Within DFT-r2SCAN, Hf4O5N2 in I4cm is found to have a formation enthalpy of -3.19 eV atom⁻¹. Sc6RhN4 in I4/mmm was studied in DFT-r2SCAN, where its bulk modulus B0 equals 169 GPa. Within r2SCAN+D4, MgHfTe2IBr in P3m1 is found to have a magnetic moment per atom of 0.00 μ_B/atom. Cu2Ge2Te3 in R-3m was studied in DFT-r2SCAN, where its volume per atom equals 23.4 Å3/atom. MnRuAl2 in Fm-3m was studied in DFT-r2SCAN, where its second-largest principal plasma energy ħω_p as a fraction of the largest equals 1, its fraction of incident solar radiation absorbed by a flat surface equals 48 %, its visible light transmission (VLT) at 10 nm film thickness equals 35 %, its negative of the ratio of the real to the imaginary part of the permittivity at 633 nm equals 0.00, its optical reflectance for 633 nm light equals 44 % and its polarization contrast in reflectance at 633 nm equals 0 points. Within DFT-r2SCAN, K7BaHfNb7O24 in R3m is found to have a density ρ of 5.09 g/cm3, an energy relative to the most stable decomposition products of -1 meV per atom and an E_coh of 6.08 eV atom⁻¹. Sc4SiN3 in P63/mmc was studied in r2SCAN, for the best-conducting or the mean polarisation (remark: above a zero of ε1 at 2.37 eV that is too damped to count), where its energy of the first plasmon for the polarisation of highest conductivity or averaged over polarisations equals 13.55 eV. The (0001) surface of PtSnO3 in R-3 was studied in r2SCAN+rVV10, where its γ_surf equals 0.16 J m⁻². Be2NbN3 in Cc was studied in DFT-r2SCAN, where its formation enthalpy equals -1.14 eV atom⁻¹. CoAg3 in P4/nmm was studied in DFT-r2SCAN, where its formation enthalpy equals 0.02 eV atom⁻¹. Sc3P2Te in P63/mmc (spin-orbit: if heavy) was studied in the Boltzmann equation for a metal (on r2SCAN's electron-phonon coupling, with PBEsol's spin-orbit correction), where its phonon-limited electrical resistivity at 300 K equals 18.65 μΩ-cm, its minimum over directions of the phonon-limited resistivity ρ at 300 K (r2SCAN, with SOC correction if any) equals 12.57 μΩ-cm, its resistivity along the most resistive direction divided by that along the least resistive (r²SCAN, any spin-orbit correction included) equals 46.96, its electron MFP at 300 K (r²SCAN, incl. SOC correction if any) equals 14.8 nm, its electron transport relaxation time τtr at 300 K (Drude model, r2SCAN, incl. any SOC correction) equals 28.3 fs and its electrical resistivity of a square nanowire 8 nm wide at 300 K (r2SCAN, with any SOC correction) equals 26.5 μΩ-cm. Li8(NO3)6(O2) in C2/c was studied in DFT-HSE06, where its computed lowest direct bandgap equals 3.33 eV. Within DFT-r2SCAN, the (10-11) surface of Ir2B in P63/mmc is found to have a γ_surf of 2.17 J m⁻². Within DFT-r2SCAN, the (20-21) surface of Nd2Zn6Ge3 in P-62m is found to have a γ_surf of 1.14 J m⁻². Pt2SnSiSe2 in P21 was studied in r2SCAN+rVV10, where its magnetic moment per atom equals 0.00 μ_B/atom. Within DFT-r2SCAN, the (0 0 1) surface of MnTe in Pm-3m (remark: perhaps lowered by a distortion) is found to have a γ_surf of 0.36 J m⁻².